According to LDA, rhombohedral CdGeS$_{3}$ in R3m has an electronic DOS in a window of about ±0.2 eV centered on the Fermi energy of 0.435 states/eV per atom.
At the SCAN level, monoclinic PdPtNi$_{2}$Si$_{4}$ in Pm (+1.5% strain applied along the [010] axis) shows an electronic DOS in a window of about ±0.2 eV centered on the Fermi energy of 0.244 states/eV per atom.
According to vdW-DF-cx, ScNbSe2Te2 in P-6m2 (on the lattice of YNbSe2Te2) has an electronic DOS in a window of about ±0.2 eV centered on the Fermi energy of 0.975 states/eV per atom.
At the PBE level, YAg2P2 in I4/mmm (on the lattice of YNi2P2) shows an electronic DOS in a window of about ±0.2 eV centered on the Fermi energy of 0.349 states/eV per atom.
According to TPSS, CaYPS in P4/mmm (-2.4% biaxial strain in the (100) plane) has an electronic DOS in a window of about ±0.2 eV centered on the Fermi energy of 0.025 states/eV per atom, an E$_{strain}$ of 13.17 meV/atom and a mean in-plane stress σ$_{∥}$ (positive = tensile) of -3.890 GPa.
At the vdW-DF-cx level, rhombohedral NbReS$_{2}$Se$_{2}$ in R3m shows an electronic DOS in a window of about ±0.2 eV centered on the Fermi energy of 0.664 states/eV per atom.
According to PBEsol, BaSrRu2O6 in Amm2 (+1% biaxial strain in the (010) plane) has an electronic DOS in a window of about ±0.2 eV centered on the Fermi energy of 0.644 states/eV per atom, an E$_{strain}$ of 2.670 meV/atom and a mean in-plane stress σ$_{∥}$ (positive = tensile) of 3.624 GPa.
At the PBEsol level, monoclinic Pd$_{5}$Cu$_{2}$ in C2/m shows an electronic DOS in a window of about ±0.2 eV centered on the Fermi energy of 1.275 states/eV per atom.
According to PBEsol, Al2Cu in P-3m1 (+3% biaxial strain in the (11-20) plane) has an electronic DOS in a window of about ±0.2 eV centered on the Fermi energy of 0.255 states/eV per atom, an average Fermi velocity of 10.31 10⁵ m/s, an E$_{strain}$ of 14.57 meV/atom and a mean in-plane stress σ$_{∥}$ (positive = tensile) of 5.184 GPa.
According to PBEsol, trigonal PtNiTe$_{2}$ in P-3m1 (+1.5% strain applied along the [1-100] axis) has an electronic DOS in a window of about ±0.2 eV centered on the Fermi energy of 0.646 states/eV per atom.
According to r²SCAN, tetragonal YC2 in I4/mmm has an electronic DOS in a window of about ±0.2 eV centered on the Fermi energy of 0.242 states/eV per atom and an average Fermi velocity of 9.665 10⁵ m/s.
According to PBE, hexagonal HfSnSe$_{2}$Te$_{2}$ in P-6m2 (external pressure of 3 GPa) has an electronic DOS in a window of about ±0.2 eV centered on the Fermi energy of 0.390 states/eV per atom.
At the PBE level, rhombohedral TaNb$_{2}$V$_{2}$N$_{5}$ in R3m (external pressure of 8 GPa) shows an electronic DOS in a window of about ±0.2 eV centered on the Fermi energy of 0.618 states/eV per atom.
At the PBEsol level, rhombohedral ZrMoMn$_{2}$Ru$_{4}$ in R-3m (+1.5% equibiaxial strain in (0001)) shows an electronic DOS in a window of about ±0.2 eV centered on the Fermi energy of 0.727 states/eV per atom, a spin polarization P close to the Fermi level of 62.07 %, a largest local spin magnetic moment μ$_{spin}$ of 3.301 μB, an E$_{strain}$ of 7.664 meV/atom and a mean in-plane stress σ$_{∥}$ (positive = tensile) of 5.949 GPa.
At the PBE level, tetragonal ScGaN$_{2}$ in P4/mmm (remark: doubtful) shows an electronic DOS in a window of about ±0.2 eV centered on the Fermi energy of 0.020 states/eV per atom.
At the LDA level, Zr3Ti3C4 in P3m1 (remark: doubtful) shows an electronic DOS in a window of about ±0.2 eV centered on the Fermi energy of 0.254 states/eV per atom.
At the BLYP level, orthorhombic TaW$_{2}$MoC$_{4}$ in Amm2 shows an electronic DOS in a window of about ±0.2 eV centered on the Fermi energy of 0.382 states/eV per atom.
At the PBEsol level, hexagonal PtFe in P-6m2 (remark: doubtful) shows an electronic DOS in a window of about ±0.2 eV centered on the Fermi energy of 0.765 states/eV per atom.
According to PBE, HfC in Fm-3m (on the lattice of HfN) has an electronic DOS in a window of about ±0.2 eV centered on the Fermi energy of 0.139 states/eV per atom, a Hill shear modulus of 216.4 GPa, a VRH Young's modulus of 529.0 GPa, a single-crystal elastic constant C11 of 688.1 GPa, a single-crystal elastic constant C12 of 132.2 GPa and a single-crystal elastic constant C44 of 182.9 GPa. As measured, unstrained HfC (B1 NaCl, Fm-3m) has a C11 of 500 GPa (298 K), a C12 of 114 GPa (298 K) and a C44 of 180 GPa (298 K). As measured, unstrained HfC (Fm-3m) has a Young's modulus of 424.4 GPa (ceramic, 298 K, sample density 11.94 g/cm3). As measured, unstrained HfC (rock salt, Fm-3m) has a shear modulus of 179 GPa.
At the PBEsol level, hexagonal CoSe in P6$_{3}$/mmc (external pressure of 1.5 GPa) shows an electronic DOS in a window of about ±0.2 eV centered on the Fermi energy of 0.917 states/eV per atom and an average Fermi velocity of 3.580 10⁵ m/s.
At the PBEsol level, tetragonal Co$_{2}$NiGaN in P4/mmm shows an electronic DOS in a window of about ±0.2 eV centered on the Fermi energy of 0.673 states/eV per atom, a spin polarization P close to the Fermi level of -18.81 % and a largest local spin magnetic moment μ$_{spin}$ of 0.697 μB.
At the PBE level, C15 NbCr$_{2}$ shows an electronic DOS in a window of about ±0.2 eV centered on the Fermi energy of 1.115 states/eV per atom.
According to PBE, orthorhombic TaMoIr$_{3}$Co$_{3}$ in Amm2 has an electronic DOS in a window of about ±0.2 eV centered on the Fermi energy of 0.715 states/eV per atom.
At the LDA level, tetragonal MoO$_{2}$ in I4$_{1}$/amd (remark: doubtful: the run may have ended in a false, metastable or unconverged electronic or spin state) shows an electronic DOS in a window of about ±0.2 eV centered on the Fermi energy of 1.195 states/eV per atom, a spin polarization P close to the Fermi level of 5.42 % and a largest local spin magnetic moment μ$_{spin}$ of 0.172 μB.